DFT results

crystal & system & method & remark & average back-bond ICOHP to Mo before surface modification (bonds that stay intact, surface Mo that receives 4 added N) [eV] & final-state average ICOHP of the unbroken back bonds to Mo of surface Mo atoms having 4 added N neighbors [eV] \\
\hline
initially bare Mo(100), after adsorbing 15.2 N per nm² & 0.79 nm² cell & r2SCAN+rVV10 & a rebuilt layer, which a real surface needn't reach; from a provisional projection; r2SCAN+rVV10's magnetism here may be an artefact & -2.11 & -1.11 \\